Formula, Symmetry, System, Functional, Result
BaHf(BO3)2, "R-3c, #167", temperature: 300 K, r²SCAN, "a-axis lattice thermal conductivity 2.3 W/(m K); κL,b 2.3 W/(m K); c-axis phonon thermal conductivity kph 1.5 W/(m K)"
laihunite (Fe3Si2O8), -, temperature: 600 K, r2SCAN+U, "a-axis lattice thermal conductivity 3.6 W/(m K); κL,b 4.0 W/(m K); c-axis phonon thermal conductivity kph 3.5 W/(m K)"
niobium oxide NbO2, "I4_1/a, #88", temperature: 600 K, r²SCAN, "a-axis lattice thermal conductivity 4.0 W/(m K); κL,b 4.0 W/(m K); c-axis phonon thermal conductivity kph 5.3 W/(m K)"
KBPO4F, Cc, at 300 K, r²SCAN, κL 3.0 W/(m K); lattice thermal conductivity κ_pure of isotopically pure material 3.1 W/(m K); lattice thermal conductivity including grain-boundary scattering (100 nm grains) 2.6 W/(m K); phononic thermal diffusivity 1.5 mm²/s; isochoric heat capacity per unit volume 1.99 MJ/(m³ K); heat-capacity-weighted anharmonic linewidth-to-frequency ratio in percent 2.6
beta-PbO2, -, temperature: 300 K, r²SCAN, κL 13 W/(m K); lattice thermal conductivity κ_pure of isotopically pure material 13 W/(m K); lattice thermal conductivity including grain-boundary scattering (100 nm grains) 9.1 W/(m K); phononic thermal diffusivity 5.5 mm²/s; isochoric heat capacity per unit volume 2.40 MJ/(m³ K); heat-capacity-weighted anharmonic linewidth-to-frequency ratio in percent 1.9
SrSbO2F, "P2_1/m, #11", temperature: 300 K, r²SCAN, κL 2.5 W/(m K); lattice thermal conductivity κ_pure of isotopically pure material 2.5 W/(m K); lattice thermal conductivity including grain-boundary scattering (100 nm grains) 1.9 W/(m K); phononic thermal diffusivity 1.3 mm²/s; isochoric heat capacity per unit volume 1.86 MJ/(m³ K); heat-capacity-weighted anharmonic linewidth-to-frequency ratio in percent 5.2
I-Cu2WS4, "I-42m, #121", temperature: 600 K, r2SCAN+rVV10, κL 3.2 W/(m K); lattice thermal conductivity κ_pure of isotopically pure material 3.2 W/(m K); lattice thermal conductivity including grain-boundary scattering (100 nm grains) 2.4 W/(m K); phononic thermal diffusivity 1.7 mm²/s; isochoric heat capacity per unit volume 1.91 MJ/(m³ K); heat-capacity-weighted anharmonic linewidth-to-frequency ratio in percent 4.0
Ag2CdO4, I41/amd, at 600 K, r²SCAN, "a-axis lattice thermal conductivity 8.5 W/(m K); κL,b 8.5 W/(m K); c-axis phonon thermal conductivity kph 1.2 W/(m K)"
Ba2Ca2SbAsO, I4mm, at 300 K, r2SCAN+rVV10, "a-axis lattice thermal conductivity 3.9 W/(m K); κL,b 3.9 W/(m K); c-axis phonon thermal conductivity kph 1.8 W/(m K)"
BaPd(SeO3)2, "C2/c, #15", temperature: 300 K, r²SCAN, κL 1.4 W/(m K); lattice thermal conductivity κ_pure of isotopically pure material 1.4 W/(m K); lattice thermal conductivity including grain-boundary scattering (100 nm grains) 1.2 W/(m K); phononic thermal diffusivity 0.74 mm²/s; isochoric heat capacity per unit volume 1.87 MJ/(m³ K); heat-capacity-weighted anharmonic linewidth-to-frequency ratio in percent 3.8
strontium manganese titanium oxide Sr4MnTiO8, "Cmmm, #65", temperature: 300 K, r2SCAN+U, κL 7.5 W/(m K); lattice thermal conductivity κ_pure of isotopically pure material 7.6 W/(m K); lattice thermal conductivity including grain-boundary scattering (100 nm grains) 5.0 W/(m K); phononic thermal diffusivity 3.0 mm²/s; isochoric heat capacity per unit volume 2.55 MJ/(m³ K); heat-capacity-weighted anharmonic linewidth-to-frequency ratio in percent 2.2
lanthanum beryllium scandium sulfide La3BeScS7, "P6_3, #173", temperature: 300 K, r²SCAN, κL 2.2 W/(m K); lattice thermal conductivity κ_pure of isotopically pure material 2.2 W/(m K); lattice thermal conductivity including grain-boundary scattering (100 nm grains) 1.6 W/(m K); phononic thermal diffusivity 1.4 mm²/s; isochoric heat capacity per unit volume 1.61 MJ/(m³ K); heat-capacity-weighted anharmonic linewidth-to-frequency ratio in percent 1.9
ordered Ge0.5Si0.5, "P-6m2, #187", temperature: 600 K, r²SCAN, "a-axis lattice thermal conductivity 42 W/(m K); κL,b 42 W/(m K); c-axis phonon thermal conductivity kph 29 W/(m K)"
Y2Ti2O5S2, "I4/mmm, #139", temperature: 300 K, r²SCAN, κL 7.2 W/(m K); lattice thermal conductivity κ_pure of isotopically pure material 7.2 W/(m K); lattice thermal conductivity including grain-boundary scattering (100 nm grains) 5.1 W/(m K); phononic thermal diffusivity 3.2 mm²/s; isochoric heat capacity per unit volume 2.26 MJ/(m³ K); heat-capacity-weighted anharmonic linewidth-to-frequency ratio in percent 2.8
johachidolite CaAlB3O7, -, temperature: 600 K, r²SCAN, κL 5.6 W/(m K); lattice thermal conductivity κ_pure of isotopically pure material 5.6 W/(m K); lattice thermal conductivity including grain-boundary scattering (100 nm grains) 4.8 W/(m K); phononic thermal diffusivity 1.4 mm²/s; isochoric heat capacity per unit volume 4.01 MJ/(m³ K); heat-capacity-weighted anharmonic linewidth-to-frequency ratio in percent 3.2
BiCdS2Br, "C2/m, #12", temperature: 300 K, r²SCAN, "a-axis lattice thermal conductivity 0.77 W/(m K); κL,b 1.5 W/(m K); c-axis phonon thermal conductivity kph 0.66 W/(m K)"